First-principles data

Al₂Pd₄Ti₃ (space group C2/m) / r2SCAN meta-GGA (remark: metallic, and in good metals electrons carry most of the heat) / bulk over shear modulus 3.80 / longitudinal sound speed 5.29 km/s / transverse sound speed 2.34 km/s / mean sound speed 2.64 km/s / Debye temperature 317 K / minimum lattice thermal conductivity 0.90 W/(m K)
α-lithium aluminate (space group R3̄m) / r2SCAN meta-GGA / bulk over shear modulus 1.35 / longitudinal sound speed 9.52 km/s / transverse sound speed 5.80 km/s / mean sound speed 6.41 km/s / Debye temperature 954 K / minimum lattice thermal conductivity 2.9 W/(m K) [experiment: LiAlO2 (phase not stated): Debye temperature 676 K (calorimetric, low-temperature heat capacity)]
TaCu4Au5 (space group P4/mmm) / r2SCAN meta-GGA (remark: metallic, and in good metals electrons carry most of the heat) / bulk over shear modulus 4.17 / longitudinal sound speed 3.74 km/s / transverse sound speed 1.60 km/s / mean sound speed 1.80 km/s / Debye temperature 217 K / minimum lattice thermal conductivity 0.63 W/(m K)
SrP₃ (space group C2/m) / r2SCAN meta-GGA / bulk over shear modulus 1.73 / longitudinal sound speed 5.21 km/s / transverse sound speed 2.98 km/s / mean sound speed 3.31 km/s / Debye temperature 349 K / minimum lattice thermal conductivity 0.78 W/(m K)
Ba2MgC6O6N6 (space group R-3) / r2SCAN meta-GGA / bulk over shear modulus 2.07 / longitudinal sound speed 5.55 km/s / transverse sound speed 3.01 km/s / mean sound speed 3.36 km/s / Debye temperature 444 K / minimum lattice thermal conductivity 1.3 W/(m K)
CrLiSi₂O₆ (space group P2₁/c) / r2SCAN+U / bulk over shear modulus 1.35 / longitudinal sound speed 7.89 km/s / transverse sound speed 4.82 km/s / mean sound speed 5.32 km/s / Debye temperature 732 K / minimum lattice thermal conductivity 2.1 W/(m K)
YLa₂P₃ (space group I4/mmm) / r2SCAN+rVV10 (remark: metallic, and in good metals electrons carry most of the heat) / bulk over shear modulus 1.55 / longitudinal sound speed 5.56 km/s / transverse sound speed 3.27 km/s / mean sound speed 3.63 km/s / Debye temperature 364 K / minimum lattice thermal conductivity 0.77 W/(m K)
Ga₃Mn₄Ti₂ (space group C2/m) / r2SCAN meta-GGA (remark: metallic, and in good metals electrons carry most of the heat) / bulk over shear modulus 1.55 / longitudinal sound speed 5.13 km/s / transverse sound speed 3.02 km/s / mean sound speed 3.35 km/s / Debye temperature 405 K / minimum lattice thermal conductivity 1.0 W/(m K)
Rb2K4Co2O5 (space group P42/mnm) / r2SCAN+U / bulk over shear modulus 4.09 / longitudinal sound speed 4.04 km/s / transverse sound speed 1.73 km/s / mean sound speed 1.96 km/s / Debye temperature 214 K / minimum lattice thermal conductivity 0.56 W/(m K)
In₃Pt₂TiSc₂ (space group Amm2) / r2SCAN meta-GGA (remark: metallic, and in good metals electrons carry most of the heat) / bulk over shear modulus 2.10 / longitudinal sound speed 4.44 km/s / transverse sound speed 2.40 km/s / mean sound speed 2.67 km/s / Debye temperature 296 K / minimum lattice thermal conductivity 0.71 W/(m K)
Hf4AlC2Sb (space group P-6m2) / r2SCAN meta-GGA (remark: metallic, and in good metals electrons carry most of the heat) / bulk over shear modulus 1.62 / longitudinal sound speed 4.95 km/s / transverse sound speed 2.88 km/s / mean sound speed 3.19 km/s / Debye temperature 370 K / minimum lattice thermal conductivity 0.90 W/(m K)
Al₃Nb₄Sc₂C₃ (space group C2/c) / r2SCAN meta-GGA (remark: metallic, and in good metals electrons carry most of the heat) / bulk over shear modulus 1.51 / longitudinal sound speed 7.31 km/s / transverse sound speed 4.33 km/s / mean sound speed 4.80 km/s / Debye temperature 574 K / minimum lattice thermal conductivity 1.4 W/(m K)
yttrium monoselenide (space group P6₃/mmc) / r2SCAN meta-GGA (remark: metallic, and in good metals electrons carry most of the heat) / bulk over shear modulus 1.85 / longitudinal sound speed 4.99 km/s / transverse sound speed 2.80 km/s / mean sound speed 3.11 km/s / Debye temperature 321 K / minimum lattice thermal conductivity 0.71 W/(m K)
MoInSbO₆ (space group P4₂nm) / r2SCAN meta-GGA / bulk over shear modulus 2.35 / longitudinal sound speed 7.09 km/s / transverse sound speed 3.70 km/s / mean sound speed 4.14 km/s / Debye temperature 538 K / minimum lattice thermal conductivity 1.5 W/(m K)
AuPtCaGe₂ (space group P4/nmm) / r2SCAN meta-GGA (remark: metallic, and in good metals electrons carry most of the heat) / bulk over shear modulus 4.22 / longitudinal sound speed 3.76 km/s / transverse sound speed 1.60 km/s / mean sound speed 1.80 km/s / Debye temperature 199 K / minimum lattice thermal conductivity 0.53 W/(m K)
In₃Pd₁₂Y (space group P4/mmm) / r2SCAN meta-GGA (remark: metallic, and in good metals electrons carry most of the heat) / bulk over shear modulus 3.62 / longitudinal sound speed 4.39 km/s / transverse sound speed 1.97 km/s / mean sound speed 2.22 km/s / Debye temperature 261 K / minimum lattice thermal conductivity 0.72 W/(m K)